Calculated properties

With r2SCAN, we obtain for Ir₃Si₄Y₂ [Cmce, no. 64] an Ir–Si nearest-neighbor distance of 2.43 Å and an Y–Si nearest-neighbor distance of 2.90 Å.
Calculations on PbAlO(AsO4) [C2/c] with r2SCAN yield an As–O nearest-neighbor distance of 1.68 Å, an Al–O nearest-neighbor distance of 1.81 Å and a Pb–O nearest-neighbor distance of 2.30 Å.
With r2SCAN, we obtain for Ti3NbS6 [R-3] a Ti–S nearest-neighbor distance of 2.45 Å and a Nb–S nearest-neighbor distance of 2.50 Å.
With r2SCAN, we obtain for Au₂MnRh [P4/mmm, no. 123] a shortest Au–Au distance of 2.80 Å and a Mn–Rh nearest-neighbor distance of 2.80 Å.
With r2SCAN+rVV10, we obtain for Br₅CdCsRb₂ [I4/mcm, no. 140] a Cd–Br nearest-neighbor distance of 2.59 Å, a Rb–Br nearest-neighbor distance of 3.34 Å and a Cs–Br nearest-neighbor distance of 3.82 Å.
With r2SCAN+U, we obtain for Cu₃Mn₄O₁₂Yb [Im3̄, no. 204] a Mn–O nearest-neighbor distance of 1.92 Å, a Cu–O nearest-neighbor distance of 1.95 Å and an Yb–O nearest-neighbor distance of 2.51 Å.
Calculations on Fe₂NiU [P4/mmm, no. 123] with r2SCAN yield a Fe–Ni nearest-neighbor distance of 2.67 Å and a U–Fe nearest-neighbor distance of 2.67 Å.
Calculations on BaH₆Zn₂ [C2/m, no. 12] with r2SCAN yield a Zn–H nearest-neighbor distance of 1.58 Å and a Ba–H nearest-neighbor distance of 2.73 Å.
With r2SCAN+rVV10, we obtain for C₂₈H₃₂N₁₆ [P1̄, no. 2] a C–H nearest-neighbor distance of 1.08 Å, a shortest N–N distance of 1.31 Å, a C–N nearest-neighbor distance of 1.33 Å and a shortest C–C distance of 1.38 Å.
With r2SCAN+U, we obtain for CrMgO₁₀Si₄ [P4/ncc, no. 130] a Si–O nearest-neighbor distance of 1.60 Å, a Cr–O nearest-neighbor distance of 2.03 Å and a Mg–O nearest-neighbor distance of 2.10 Å.
With r2SCAN, we obtain for C₄Ca₃O₁₂Pb [R32, no. 155] a C–O nearest-neighbor distance of 1.29 Å, a Ca–O nearest-neighbor distance of 2.31 Å and a Pb–O nearest-neighbor distance of 2.59 Å.
Calculations on C14H13IN2O3 [P-1] with r2SCAN+rVV10 yield a C–I nearest-neighbor distance of 2.10 Å.